| Formula | Space group | Functional | Lowest zone-centre optic mode frequency (negative when imaginary) [cm-1] |
|---|---|---|---|
| tetragonal HfRh₄Ag₂Si | P4/mmm | HSE06 | 84.75 |